Simulation summary

According to r²SCAN+rVV10, SiSb<sub>4</sub>Te<sub>7</sub> (P-3m1, No. 164) (remark: doubtful: the gap is so narrow that the bands may be inverted) has an electron effective mass of 0.10 m₀.

According to DFT-PBEsol, SrAg<sub>2</sub>S<sub>2</sub> (I4<sub>1</sub>/amd, No. 141) (+0.75% uniaxial strain parallel to [100]) has an electron effective mass of 0.23 m₀.

According to EV93, C6H22Br4N2Sn (P-1) (at 1 GPa) has an electron effective mass of 1.26 m₀.

At the r²SCAN+rVV10 level, Mn<sub>3</sub>MoO<sub>6</sub> (R-3, No. 148) (remark: doubtful: the gap is so narrow that the bands may be inverted) shows an electron effective mass of 0.76 m₀.

At the DFT-PBEsol level, potassium metatantalate (KTaO<sub>3</sub>) (Pm-3m, No. 221) shows an electron effective mass of 0.39 m₀. In experiments on it, the electron mass is 0.8 m_e (perovskite, density-of-states, Seebeck coefficient).

According to DFT-PBEsol, SnSeO (P3<sub>1</sub>, No. 144) ((0001) in-plane biaxial strain of +0.5%) has an electron effective mass of 0.24 m₀.

At the DFT-PBEsol level, ScGaMgSe2STe (P1) shows an electron effective mass of 0.58 m₀.

At the DFT (LDA) level, AuTlCl<sub>4</sub> (C2/m, No. 12) (fixed AuTlBr<sub>4</sub> cell) (remark: doubtful) shows an electron effective mass of 1.35 m₀.

At the SCAN level, ScAl6BN8 (P3m1) shows an electron effective mass of 1.15 m₀.

According to HLE17, Zn2SeS (Pmc21) has an electron effective mass of 0.20 m₀.

According to HSE06+D3(BJ), C4H10F4GeS2 (P21/c) has an electron effective mass of 3.00 m₀.

According to DFT-r2SCAN, BaSrLaBiO<sub>6</sub> (Cm, No. 8) (fixed BaSrLaTaO<sub>6</sub> cell) has an electron effective mass of 0.49 m₀.

At the r²SCAN+rVV10 level, CdTiN<sub>2</sub> (P3m1, No. 156) shows an electron effective mass of 0.30 m₀.

According to rVV10, C<sub>16</sub>H<sub>10</sub>CdN<sub>4</sub>O<sub>2</sub> (P-1, No. 2) has an electron effective mass of 4.12 m₀.

According to r²SCAN+rVV10, SnBrI (Pnma, No. 62) (fixed SnClI cell) has an electron effective mass of 0.42 m₀.

At the HSE06+D3(BJ) level, C14H9I (Pnma) (at 1.5 GPa) (remark: doubtful) shows an electron effective mass of 1.32 m₀.